{"formula": "yttrium iridium telluride (Y₄IrTe₃)", "sg": "Cmmm", "xc": "a learned potential, on slabs that it relaxed and DFT didn't", "mean surface energy of the equilibrium shape, from slabs that a learned potential relaxed and DFT didn't [J/m²]": 0.77, "share of the equilibrium shape on its main form of face, from slabs that a learned potential relaxed and DFT didn't [%]": 55, "flatness of the equilibrium shape, from slabs that a learned potential relaxed and DFT didn't": 1.008, "elongation of the equilibrium shape, from slabs that a learned potential relaxed and DFT didn't": 1.04, "sphericity of the equilibrium shape, from slabs that a learned potential relaxed and DFT didn't": 0.87}
{"formula": "yttrium aluminium monoclinic (Y₄Al₂O₉)", "xc": "a learned potential, on slabs that it relaxed and DFT didn't", "mean surface energy of the equilibrium shape, from slabs that a learned potential relaxed and DFT didn't [J/m²]": 1.32, "share of the equilibrium shape on its main form of face, from slabs that a learned potential relaxed and DFT didn't [%]": 58, "flatness of the equilibrium shape, from slabs that a learned potential relaxed and DFT didn't": 1.13, "elongation of the equilibrium shape, from slabs that a learned potential relaxed and DFT didn't": 1.17, "sphericity of the equilibrium shape, from slabs that a learned potential relaxed and DFT didn't": 0.866}
{"formula": "rubidium gallium selenide (RbGaSe₂)", "sg": "C2/c", "xc": "a learned potential, on slabs that it relaxed and DFT didn't", "mean surface energy of the equilibrium shape, from slabs that a learned potential relaxed and DFT didn't [J/m²]": 0.23, "share of the equilibrium shape on its main form of face, from slabs that a learned potential relaxed and DFT didn't [%]": 47, "flatness of the equilibrium shape, from slabs that a learned potential relaxed and DFT didn't": 1.03, "elongation of the equilibrium shape, from slabs that a learned potential relaxed and DFT didn't": 2.66, "sphericity of the equilibrium shape, from slabs that a learned potential relaxed and DFT didn't": 0.823}
{"formula": "BiGe2Te4", "sg": "C2/m", "xc": "a learned potential, on slabs that it relaxed and DFT didn't", "mean surface energy of the equilibrium shape, from slabs that a learned potential relaxed and DFT didn't [J/m²]": 0.33, "share of the equilibrium shape on its main form of face, from slabs that a learned potential relaxed and DFT didn't [%]": 27, "flatness of the equilibrium shape, from slabs that a learned potential relaxed and DFT didn't": 1.249, "elongation of the equilibrium shape, from slabs that a learned potential relaxed and DFT didn't": 1.06, "sphericity of the equilibrium shape, from slabs that a learned potential relaxed and DFT didn't": 0.94}
{"formula": "mercury zinc tin arsenide (HgZnSn₂As₄)", "sg": "I4̄", "case": "face: (0 0 1)", "xc": "a learned potential, on slabs that it relaxed and DFT didn't", "mean surface energy of the equilibrium shape, from slabs that a learned potential relaxed and DFT didn't [J/m²]": 0.74, "share of the equilibrium shape on its main form of face, from slabs that a learned potential relaxed and DFT didn't [%]": 24, "flatness of the equilibrium shape, from slabs that a learned potential relaxed and DFT didn't": 1, "elongation of the equilibrium shape, from slabs that a learned potential relaxed and DFT didn't": 1.08, "sphericity of the equilibrium shape, from slabs that a learned potential relaxed and DFT didn't": 0.98, "share of the equilibrium shape on {001}, from slabs that a learned potential relaxed and DFT didn't [%]": 0.80}